Calculations on platinum vanadium sulfide (Pt<sub>2</sub>VS<sub>6</sub>) (space group P-1, no. 2) with r2SCAN+rVV10 yield a total magnetic moment per atom of 0.11 Bohr magnetons per atom.
Calculations on palladium(II) fluorosulfate (space group P-3, no. 147) with r2SCAN+rVV10 yield a Pd 4d PDOS per atom integrated over occupied states of 8.4, a palladium 4d band centre (filled states only, valence band top at zero) of -1.90 eV, a S 3p PDOS per atom integrated over occupied states of 1.3, a sulfur 3p band centre (filled states only, valence band top at zero) of -7.27 eV, an O 2p PDOS per atom integrated over occupied states of 4.8 and an oxygen 2p band centre (filled states only, valence band top at zero) of -4.00 eV.
Calculations on Rb<sub>4</sub>PoO<sub>5</sub> (space group P-1, no. 2) with DFT-r2SCAN yield an average Rb Bader charge of 0.84 e, an average Po Bader charge of 2.85 e and an average O Bader charge of -1.24 e.
With DFT-r2SCAN, we obtain for the Ag-Zn-Sn compound Ag<sub>4</sub>ZnSn (space group P4/mmm, no. 123) an Ag 4d projected DOS at the Fermi level (states/eV per Ag atom) of 0.036, a Zn 3d projected DOS at the Fermi level (states/eV per Zn atom) of 0.004, a Sn 5s projected DOS at the Fermi level (states/eV per Sn atom) of 0.084 and a Sn 5p projected DOS at the Fermi level (states/eV per Sn atom) of 0.40.
Calculations on Cu3RuS4 (space group I-42m) with DFT-r2SCAN yield an average volume of copper atoms by Bader partitioning of 12.9 Å^3, an average volume of ruthenium atoms by Bader partitioning of 16.7 Å^3 and an average volume of sulfur atoms by Bader partitioning of 21.3 Å^3.
Calculations on Ba<sub>8</sub>Bi<sub>5</sub>At (space group I-4, no. 82) with r2SCAN+rVV10 yield a calculated min. direct gap of 1.09 eV, a calculated energy gap including spin-orbit interaction of 0.62 eV and a calculated spin-orbit-corrected direct band-gap energy of 0.62 eV.
Calculations on the Ba-Al compound BaAl (space group P6<sub>3</sub>/mmc, no. 194) with r2SCAN+rVV10 yield an average Ba Bader charge of 0.77 e and an average Al Bader charge of -0.77 e.
Calculations on calcium chromium cobalt phosphide (CaCrCoP<sub>2</sub>) (space group I-4m2, no. 119) with DFT-r2SCAN yield a fractional change in magnetic moment per fractional change in volume of 1.20 and a bulk modulus of 55.0 GPa.